Computed values

formula & space group & theory & direct-transition absorption onset at α = 1 × 10⁴ cm⁻¹ [eV] & calculated optical absorption onset relative to Eg [eV] & direct-transition absorption onset at α = 10 × 10⁴ cm⁻¹ [eV] & direct absorption coefficient at 589 nm [per μm] & ideal solar cell efficiency for a 0.5 μm thick absorber with direct absorption only [%] \\
\hline
H9NSi3 & P-1 & r2SCAN+rVV10 shifted to the HSE06 gap & 5.80 & 0.56 & 7.49 & 0.00 & 0.0 \\